Compound  Symmetry  Case  Functional  Remark  Result
the reaction Ni(iPr-dad)* → Ni* + iPr-dad* on Ni-terminated δ-Ni2Si(100) (axes b < a < c)  -  iPr-dad: 1,4-diisopropyl-1,4-diazabutadiene  rev-vdW-DF2  this method puts whole depositions too far uphill  reaction energy relative to isolated adsorbed species, without coadsorbate interactions 0.12 eV
alpha-GaN  -  F–B defect pair (F_{N}–B_{Ga}), net charge +2 e  DFT-r2SCAN  such values missed their lab check, which had only other elements  ΔE_B(Ga 2p) relative to the perfect crystal (initial state, mean of 3 atoms 2.8 Å from the defect centre) 1.36 eV; Ga 2p XPS binding energy shift from the pristine host (initial-state approximation, one atom 2.9 Å away from the defect center) 1.06 eV; ΔE_B(Ga 2p) relative to the perfect crystal (initial state, mean of 2 atoms 3.7 Å from the defect centre) 0.73 eV; ΔE_B(Ga 2p) relative to the perfect crystal (initial state, mean of 2 atoms 3.9 Å from the defect centre) 0.80 eV
niobium interstitial in amorphous Ti37Al27C36  -  inserted into the largest voids, then relaxed, average over sites  PBEsol on r2SCAN geometries  not checked against measurements; a learned potential made the glass  solution energy with bulk niobium as the reference state -0.14 eV
the reaction Ti(HCl)NCl2* → TiNCl2* + HCl* on N/Ti-terminated TiN(100)  -  -  harmonic transition-state theory on RPBE//rev-vdW-DF2  a bond is so stretched that an adsorbate may be little more than its pieces; freeing the products takes more than this barrier; a reactant or product has no intact minimum  log₁₀ of the forward rate constant k_f (s⁻¹) at 200 °C 13.0; log₁₀ of the forward rate constant k_f (s⁻¹) at 300 °C 13.0; log₁₀ of the forward rate constant k_f (s⁻¹) at 400 °C 13.0
Cu  Fm-3m, No. 225  N atoms dispersed at random in the lattice interstices, 2.9 defects per 100 lattice sites  DFT-PBEsol  -  r.m.s. atomic displacement √⟨u²⟩ relative to the lattice sites 0.06 Å; largest principal strain against the perfect crystal at equal volume (in any cell, uncertain by up to 2 points) 0.3 %; mean number of copper neighbours around an interstitial 6
formation of TiCl2 and HCl from TiCl3 and a free H atom via gas-phase abstraction  -  -  collision-limit rate theory on PW6B95-D3(BJ)//ωB97X-D3(BJ)  not checked against measurements; no saddle was found, and the real rate may be far lower; one step's saddle wasn't found in DFT  log10 of the upper-bound bimolecular rate constant in cm³/(molecule·s) at 100 °C (high-pressure limit) -8.7; log10 of the upper-bound bimolecular rate constant in cm³/(molecule·s) at 200 °C (high-pressure limit) -8.7; log10 of the upper-bound bimolecular rate constant in cm³/(molecule·s) at 300 °C (high-pressure limit) -8.6; log10 of the upper-bound bimolecular rate constant in cm³/(molecule·s) at 400 °C (high-pressure limit) -8.6
CaF2  Fm-3m  Al on Ca's site  r2SCAN with HSE06 band edges  such peaks were too low in GaN; this method missed its lab check on levels  peak photon energy emitted if hole capture by the -1 charge state is radiative 4.82 eV
pristine α-Al2O3(0001)  -  C atom (bonded to 3 H and O) of intact adsorbed MeOH, surface coverage 0.73 nm⁻²  r2SCAN+rVV10  -  d(C–H) 1.09 Å; d(C–O) 1.46 Å; height above the topmost non-hydrogen atom of the adsorbate-free surface 2.8 Å
Al-terminated θ-CuAl2(110) / one sheet of h-BN / Al-terminated θ-CuAl2(110) junction  -  bottom to top, 1:4:1 surface-cell match, max strain 2.2%, close-packed rows of each layer rotated 28° then 28° from the layer below, zigzag rows for the sheet  r2SCAN + Landauer transport  this method missed its lab check on sharp joins of pure metals; an idealized interface; may not be converged  resistance-area product 33.6 fΩ m²; ⟨R⟩, average electron reflection probability 96.8 %; Landauer conductance per unit cross-sectional area 0.02877 ×10¹⁵ S/m²
alpha-quartz SiO2  P3221  As on O's site, net spin 1 μB at charge +2 and 0 μB at charge +1, in a metastable form at charge +2  DFT-HSE06  the spin is unsure; a lower state was found  E(2+/+) - E_VBM 1.01 eV; E_CBM - E(2+/+) 6.82 eV
the gas-phase dissociative ionization e⁻ + CuH(acac) → Cu(acac)⁺ + H + 2 e⁻  -  acac: acetylacetonato  r2SCAN-D4//ωB97X-D3(BJ)  not checked against measurements  thermochemical threshold at 0 K 9.51 eV
gas-phase dissociative electron attachment e⁻ + Ir(EtCp)(cod) → Ir(cod) + EtCp⁻  -  cod: 1,5-cyclooctadiene  PBE0-D3(BJ)//ωB97X-D3(BJ)  not checked against measurements  thermochemical threshold at 0 K 3.35 eV
gas-phase dissociative electron attachment e⁻ + Ta(NtBu)(NH2)2 → Ta(NtBu)(NH2)⁻ + NH2  -  -  B2GP-PLYP-D3(BJ)//ωB97X-D3(BJ)  not checked against measurements  thermochemical threshold at 0 K 3.79 eV
gas-phase dissociation Si(SiMe3)Cl2 → Si(SiMe3)Cl + Cl  -  -  r2SCAN-D4//ωB97X-D3(BJ)  not checked against measurements  bond dissociation energy (BDE) at 0 K 4.06 eV
single Cu atom on freestanding h-BN monolayer with a 21.8° tilt grain boundary of pentagon-heptagon (5-7) pairs containing B-B bonds  -  at its adsorption site for approach from above  r2SCAN+rVV10  this method missed its lab check  atom height above the monolayer mid-plane 2.11 Å
TaN(10-11) surface reaction Ta(NH)Br5* → Ta(NH)Br4* + Br* (ε phase, N-terminated slab)  -  -  rev-vdW-DF2  this method puts whole depositions too far uphill  reaction energy relative to isolated adsorbed species, without coadsorbate interactions -2.84 eV